- an N dangling bond (backed by three Ga) with Se in place of the N near the interface of Al2SiO5 on GaN(0001), 1.2 Å into the GaN from interface 2, the N face, (000-1), of GaN against Al2SiO5: r2SCAN (remark: one site in one model; includes a wider rearrangement of the stack; not checked against measurements) passivation reaction energy (negative if exothermic) exchanging atoms with trigonal Se and N2 molecules (Fermi level at mid-gap of GaN) -1.00 eV